[GGA-PBEsol] trigonal CoAg3C6N6 (P-31m, trigonal): E_f = 0.4 eV per atom